Calculated properties

HgZn3Ca3 (space group No. 44) by PET-OMAD-S (machine-learned potential) -> G_VRH 16.29 GPa, modulus of elasticity (Hill average) 42.51 GPa, Hill-averaged Poisson ratio 0.305, aggregate compressional wave velocity V_P 3.378 km s⁻¹, polycrystalline transverse sound velocity 1.791 km s⁻¹, Θ_D (elastic) 206.2 K
GaCuCl3Br (space group No. 1) by r2SCAN -> G_VRH 7.36 GPa, modulus of elasticity (Hill average) 17.93 GPa, Hill-averaged Poisson ratio 0.218, aggregate compressional wave velocity V_P 2.466 km s⁻¹, polycrystalline transverse sound velocity 1.480 km s⁻¹
Pb3PdSr (space group No. 107), at the lattice parameters of SrPdSn3 by PET-OMat-S (machine-learned potential) -> G_VRH 6.06 GPa, modulus of elasticity (Hill average) 17.69 GPa, second-order elastic constant C11 80.42 GPa, second-order elastic constant C12 67.27 GPa, second-order elastic constant C13 72.24 GPa, second-order elastic constant C33 89.85 GPa
CdPb6S7 (space group No. 139) by PET-OMat-S (machine-learned potential) -> G_VRH 22.68 GPa, modulus of elasticity (Hill average) 57.59 GPa, second-order elastic constant C11 78.69 GPa, second-order elastic constant C12 43.65 GPa, second-order elastic constant C13 9.29 GPa, second-order elastic constant C33 94.14 GPa
AgBaTeF (space group No. 129) by r2SCAN -> G_VRH 17.64 GPa, modulus of elasticity (Hill average) 46.91 GPa, second-order elastic constant C11 88.82 GPa, second-order elastic constant C12 25.60 GPa, second-order elastic constant C13 37.09 GPa
Cu2Fe3Rh2Ir (space group No. 69) by MACE-MPA-0 (machine-learned potential) -> G_VRH 63.18 GPa, modulus of elasticity (Hill average) 171.5 GPa, Hill-averaged Poisson ratio 0.357, aggregate compressional wave velocity V_P 5.103 km s⁻¹, polycrystalline transverse sound velocity 2.404 km s⁻¹, Θ_D (elastic) 341.3 K
Ba3IrO5 (space group Immm) by MACE-MPA-0 (machine-learned potential) -> G_VRH 35.41 GPa, modulus of elasticity (Hill average) 94.09 GPa, Hill-averaged Poisson ratio 0.328, aggregate compressional wave velocity V_P 4.362 km s⁻¹, polycrystalline transverse sound velocity 2.205 km s⁻¹, Θ_D (elastic) 284.4 K
Ni5Ru4 (space group No. 139) by MACE-MPA-0 (machine-learned potential) -> G_VRH 111.7 GPa, modulus of elasticity (Hill average) 287.9 GPa, second-order elastic constant C11 388.2 GPa, second-order elastic constant C12 123.6 GPa, second-order elastic constant C13 166.9 GPa, second-order elastic constant C33 349.6 GPa